| Crystal | Space group | System | Method | B_0 [GPa] |
|---|---|---|---|---|
| KSr2Ni2O6 | C2 | - | r2SCAN+U | 113 |
| CsAuGeS4 | P4_2/mnm | - | r2SCAN | 13 |
| Bi2B9S9 | P-3m1 | spin polarization neglected | r2SCAN+rVV10 | 44 |
| FeB-type MnB | - | - | r2SCAN | 272 |
| Co2AlS4 | Fd-3m | - | PBEsol | 125 |
| BaAgCuGeSe4 | I-4 | - | r2SCAN+rVV10 | 50 |
| Ba3IrO6 | P21/c | - | r2SCAN | 102 |
| VW4Si3 | I4/mcm | - | r2SCAN | 277 |